Simulation summary

| Formula | System | Theory | Remark | Result |
|---|---|---|---|---|
| clean Si(001)-2×1 | reaction P(SiH3)3(g) → P(SiH3)2* + SiH3* (dissociative adsorption; the two halves go to the two atoms of one dimer) at whichever two nearby dimer atoms give the lowest path (bare Si and bare Si), 2.36 nm² cell | transition-state theory on RPBE//r²SCAN+rVV10 | r2SCAN+rVV10 missed its lab check on barriers; a lower path may exist | log10 k_ads→TS (k in s⁻¹) at 400 °C 11.5; log10 k_ads→TS (k in s⁻¹) at 600 °C 11.9; log10 k_ads→TS (k in s⁻¹) at 800 °C 12.1; log10 k_ads→TS (k in s⁻¹) at 1000 °C 12.2 |
| slab of Ge(111) whose top-layer atoms are each capped with one H | etch step (*Ge)GeI3 → *GeI + GeI2(g) (GeI2 leaving), 1.25 nm² slab model | transition-state theory on HSE06-D3(BJ)//r²SCAN+rVV10 | r2SCAN+rVV10 missed its lab check on barriers | base-10 logarithm of the rate constant k (s⁻¹) for crossing the activation barrier at 25 °C -4.1; base-10 logarithm of the rate constant k (s⁻¹) for crossing the activation barrier at 250 °C 3.2; base-10 logarithm of the rate constant k (s⁻¹) for crossing the activation barrier at 600 °C 7.0 |